Simulation summary

At the HSE06 (relaxed in HSE06) level, low-density amorphous InGaZnO<sub>4</sub> (5.53 g/cm³) with one O atom replaced by Cl (O site with Ga–O = 1.87 Å and In–O = 2.11, 2.24, 2.42 Å before defect formation) (remark: a learned potential made the glass; not checked against measurements; one site in one model; includes a lasting rearrangement of the glass) shows a Fermi level, counted upwards from the conduction band minimum, at which the ion takes two electrons and parts into a neutral O vacancy and a distant ion (charge +1) of 0.21 eV.

According to LAK + Landauer transport, the Zn-decorated (21-31) twin boundary of hcp-Ru (substitutional at Ru site, 1.07 solute atoms/nm²) (remark: the same calculation in r2SCAN missed its lab check on pure metals' clean boundaries; may not be converged) has an impurity-induced excess boundary resistance (resistance × area) of 0.050 fΩ m², an area-normalized resistance of 0.829 fΩ m², a mean electron reflectance of 55.7 % and a G/A (Landauer) of 0.6728 ×10¹⁵ S/m².

According to CCSD(T)//ωB97X-D3(BJ), gaseous NI2 (name: nitrogen diiodide) (remark: not checked against measurements; this method's vertical and adiabatic electronic energies are in an impossible order, so at least one is poor) has a vertical IE of 8.71 eV.

At the r2SCAN+rVV10 level, polar orthorhombic (Pca21) HfO<sub>2</sub> with Tm on 6.25% of the cation sites and compensating vacancies on 1.56% of the O sites (mechanically free, single SQS configuration Hf<sub>30</sub>Tm<sub>2</sub>O<sub>63</sub>, uniform polarization flip, spacer layers turn polar and polar layers turn into spacers) (remark: not checked against measurements; another path to the same state is lower) shows a switching barrier E<sub>b</sub> of 98.7 meV per formula unit.